Computed values

α-quartz SiO2(10-10) with 7.6 vicinal silanols per nm², after adsorbing 0.8 HF per nm², removal of one surface atom as H2O(g), 1.31 nm² cell
functional: HSE06//r²SCAN+rVV10
remark: not checked against measurements; an upper bound
E<sub>removal</sub> (easiest site found, any ligands from the surface): 0.47 eV

Ge (space group Fd-3m, no. 227), ordered alloy formed by replacing 1 out of every 16 Ge atoms with Sn, neutral Ge<sub>15</sub>Sn supercell, space group R3m, uniaxial tension along [111], all other stress components relaxed
functional: PBEsol
true stress at 15% elongation: 12.2 GPa
true stress at 17.5% elongation: 12.6 GPa
true stress at 20% elongation: 12.5 GPa
true stress at 22.5% elongation: 11.7 GPa

indium zinc oxide (amorphous, 1 In per 1 Zn), O atom (bonded to 4 In; 3.73 Å from the defect) at interstitial H (charge -1; as H on metal; nearest metals In at 1.9 Å, Zn at 2.0 Å, In at 2.2 Å, In at 3.0 Å and In at 3.4 Å)
functional: r²SCAN
remark: not checked against measurements; a learned potential made the glass; usually not the lowest form at this charge; includes a lasting rearrangement of the glass; without the cell's charged background, about 0.2 eV higher per unit of positive charge; with the core hole its sign may differ
initial-state O 1s core-level shift (CLS) from the mean O binding energy in the defect-free film: 0.20 eV
O 1s BE shift (initial state only, same atom, defective minus pristine): 0.07 eV

V2AlC (space group P63/mmc), Ge on Al's site
functional: PBEsol on r²SCAN geometries
remark: not checked against measurements
dissolution energy of Ge with elemental bulk Ge and Al as reference states: -0.08 eV

bare (001) surface of monoclinic WO<sub>3</sub>, reaction N2H4 → NHNH2* + H* (dissociative adsorption), cell cross-section 1.08 nm² parallel to the surface
functional: rev-vdW-DF2//r²SCAN+rVV10
remark: not checked against measurements
E<sub>ads</sub> before reaction (negative = bound): -1.50 eV

baddeleyite-type HfO<sub>2</sub>, sulfur atom occupying an oxygen lattice site neighboring a sulfur atom occupying an oxygen lattice site, charge -1, spin 1/2, on the O site with 3 Hf at a mean 2.08 Å and the O site with 3 Hf at a mean 2.08 Å, about C1 symmetry, nucleus: Hf with 7 O at 2.04 to 2.28 Å, 3.35 Å from the atom with the most spin
functional: HSE06
remark: hardly checked against measurements for such a metal; the orbital term is left out, and may be large; the isotropic part lacks core polarization
¹⁷⁷Hf isotropic hyperfine parameter a<sub>iso</sub>: -8.12 MHz
¹⁷⁷Hf anisotropic hyperfine parameter b (A∥ = a + 2b): 1.64 MHz

the reaction 5 Ti(C6H6)2(g) + 3 SiH4(g) → Ti5Si3(s) + 10 C6H6(g) + 6 H2(g)
functional: r²SCAN+rVV10//rev-vdW-DF2
remark: this method missed its lab check, putting depositions too far uphill
electronic reaction energy ΔE<sub>r</sub>: -6.07 eV
reaction Gibbs energy at 200 °C with all gaseous species at partial pressures of 1 bar: -10.83 eV
reaction Gibbs energy at 300 °C with all gaseous species at partial pressures of 1 bar: -11.80 eV
reaction Gibbs energy at 400 °C with all gaseous species at partial pressures of 1 bar: -12.78 eV

single H atom bound to the Ru(10-15) slab already carrying 1.8 C2H5C5H4 fragments per nm², 1.69 nm² of surface per periodic cell
functional: rev-vdW-DF2
remark: this method missed its lab check on clean surfaces; the clean surface's cell may differ in width
ΔΔE_ads vs. clean surface (positive = weaker binding): -0.05 eV

am-Ga<sub>2</sub>O<sub>3</sub>, Ga atom (bonded to 5 O; 3.78 Å from the defect) at an O vacancy (charge +2; the missing O was bonded to 3 Ga; nearest metals Ga at 1.7 Å, Ga at 2.1 Å, Ga at 2.8 Å, Ga at 3.1 Å and Ga at 3.6 Å)
functional: LAK on r²SCAN geometries
remark: such values missed their lab check; a learned potential made the glass; includes a lasting rearrangement of the glass
C_Q (e²qQ/h) of ⁷¹Ga: -19.3 MHz

2×1-reconstructed (100) face of silicon with each row consisting of identically oriented NH<sub>2</sub>–Si–Si–H dimers, band of the umbrella of CH3 bonded to C (mixed with the wag of CH2 bonded to C and N; 3 modes per cell) at the reacting site after the step N-H* + Hf(NEtMe)4 → N-Hf(NEtMe)3* + HNEtMe, cell covering 1.2 square nanometres
functional: PBEsol
remark: not checked against measurements; the product may have lower forms
absolute IR intensity A per cell (E-field perpendicular to the surface): 10 km/mol

ZnSe (F-43m) with N replacing 1.56% of the Se atoms (3.4×10²⁰ cm⁻³), neutral dopants in a periodic supercell, lattice constants fixed at the undoped r2SCAN values, -43m site symmetry
functional: r²SCAN
remark: not checked against measurements
interatomic distance from N averaged over its first nearest neighbors (1NN): 1.969 angstrom
N displacement from the substitutional site: 0.00 angstrom
⟨d<sub>NN</sub>⟩ of the replaced atom in the pure host: 2.454 angstrom

zircon-type O<sub>4</sub>SiZr, lanthanum atom occupying a zirconium lattice site, total magnetic moment 1 μB for q = 0 and 0 μB for q = -1
functional: HSE06
remark: depends on the cell's size; such values missed their lab check
lattice relaxation energy in charge state 0, starting from the relaxed structure of charge state -1: 0.62 eV
dimensionless Huang–Rhys coupling constant S for the defect relaxing in charge state 0 from its charge -1 geometry: 14
effective vibrational energy ħΩ of the charge 0 state along the 0/-1 configuration coordinate: 30 meV
effective vibrational energy ħΩ of the charge -1 state along the 0/-1 configuration coordinate: 35 meV

a free-standing (110) film of 6 cation layers cut from rutile (P42/mnm) TiO2, 2×1 cell, bare, doped with 2 Sc for Ti and 1 O vacancy per 38 Å² cell, dopants in the second cation layer
functional: PBEsol on r²SCAN+rVV10 geometries
remark: the same calculation in r2SCAN+rVV10 missed its lab check
segregation energy relative to the film centre, negative if favourable: -0.197 eV per Sc

argutite (GeO<sub>2</sub>), nitrogen atom occupying an oxygen lattice site, total magnetic moment 0 μB for q = +3 and 1 μB for q = +2
functional: r²SCAN
remark: it has rearranged away from the named sites; one charge is never the lowest (negative U); the same atoms are lower as another defect; one vibration describes it poorly; one charge would lose its carrier to a band; from an extrapolated curve; such values missed their lab check
dimensionless Huang–Rhys coupling constant S for the defect relaxing in charge state +3 from its charge +2 geometry: 27
dimensionless Huang–Rhys coupling constant S for the defect relaxing in charge state +2 from its charge +3 geometry: 110

oxidation of the Si-Si bond of cluster-model silicon, SiH<sub>3</sub>-SiH<sub>3</sub>, by the HO<sub>2</sub>⁻ ion in water, stepwise oxidation mechanism, 6 additional explicit waters, etchant concentration 1 mol/L
functional: r²SCAN-D4/SMD//B3LYP-D4
remark: this method missed its lab check; the change with temperature is unreliable
per-bond log10 TST rate (rate in s⁻¹) for 1 M etchant at T = 80 °C: 6.3

4H-CSi, oxygen atom occupying a carbon lattice site neighboring a missing carbon atom, on a hexagonal C lattice site and a quasi-cubic C lattice site, respectively, total spin moment 0 μB in the +2 charge state and 1 μB in the +1 charge state
functional: HISS
remark: such values missed their lab check
spectral width of the emission at T = 0 K (e⁻ capture, initial q = +2): 0.42 eV
emission FWHM at 0 K for hole capture in charge state +1: 0.41 eV